MACE-MPA-0 (machine-learned potential) predicts that V$_{8}$Au$_{2}$AlSiB$_{4}$ [#44] has an E$_{form}$ of -0.25 eV/atom. PET-OMAD-S (machine-learned potential) gives Pd$_{2}$PtB$_{2}$ [#5] an E$_{form}$ of -0.22 eV/atom. HSE06 gives La$_{5}$Cu$_{4}$Zn [#123] (remark: doubtful: it includes the strain energy of another functional's geometry) an E$_{form}$ of -0.18 eV/atom. PET-OMAD-S (machine-learned potential) gives Zr4AsN3 [Pm-3m] an E$_{form}$ of -1.30 eV/atom. PET-OMAD-S (machine-learned potential) predicts that Sc2AuGa3 [P3m1] has an E$_{form}$ of -0.72 eV/atom. TM gives an atomically thin sheet of SbSe [#12] (1 layer thick) (remark: doubtful: it includes the strain energy of another functional's geometry) an E$_{form}$ of -0.07 eV/atom. BLYP predicts that Mn$_{2}$CoNi [#12] (remark: doubtful: it includes the strain energy of another functional's geometry) has an E$_{form}$ of 0.09 eV/atom. PBEsol gives RbAgBr$_{3}$ [#87] an E$_{form}$ of -1.03 eV/atom. N12 predicts that Hf$_{2}$WAl$_{2}$Ga [#12] has an E$_{form}$ of -0.38 eV/atom. optB88-vdW gives Ba$_{4}$AgZn [#123] (remark: doubtful: it includes the strain energy of another functional's geometry) an E$_{form}$ of -0.21 eV/atom. PET-MAD-S 1.6 (machine-learned potential) predicts that Sr$_{2}$LaTe$_{3}$ [#164] has an E$_{form}$ of -1.96 eV/atom. SCAN predicts that hexagonal YGaO$_{3}$ [#185] (remark: doubtful: it includes the strain energy of another functional's geometry) has an E$_{form}$ of -3.06 eV/atom. optPBE-vdW predicts that Cu$_{2}$Ni$_{3}$Ge$_{2}$ [#166] (remark: doubtful: it includes the strain energy of another functional's geometry) has an E$_{form}$ of -0.12 eV/atom. LDA predicts that Zr$_{3}$Rh$_{2}$PdAlIn$_{2}$ [#38] (remark: doubtful: it includes the strain energy of another functional's geometry) has an E$_{form}$ of -0.76 eV/atom. r2SCAN+D3(BJ)-ATM+SOC predicts that BaIrAs2 [Cmcm] (remark: doubtful: it includes the strain energy of another functional's geometry) has an E$_{form}$ of -0.85 eV/atom. r2SCAN predicts that Ba$_{2}$Y$_{2}$TeSe$_{3}$H$_{2}$ [#69] has an E$_{form}$ of -1.74 eV/atom.